DFT results

1. ferroelectric LiTaO3 in R3c, P on Ta's site: DD-RSH-CAM distance from the P atom to its nearest neighbour, O (charge +4) 1.51 Å, displacement of the P atom from the lattice site (charge +4) 0.71 Å, distance from the P atom to its nearest neighbour, O (charge +2) 1.51 Å, displacement of the P atom from the lattice site (charge +2) 0.74 Å, distance from the P atom to its nearest neighbour, O (charge 0) 1.51 Å, displacement of the P atom from the lattice site (charge 0) 0.58 Å
2. zircon (ZrSiO₄), substitutional P impurity at the O site (P_O): r²SCAN distance from the P atom to its nearest neighbour, O (charge +1) 1.74 Å, displacement of the P atom from the lattice site (charge +1) 0.75 Å, distance from the P atom to its nearest neighbour, Si (charge 0) 2.05 Å, displacement of the P atom from the lattice site (charge 0) 0.34 Å, distance from the P atom to its nearest neighbour, Si (charge -1) 2.00 Å, displacement of the P atom from the lattice site (charge -1) 0.49 Å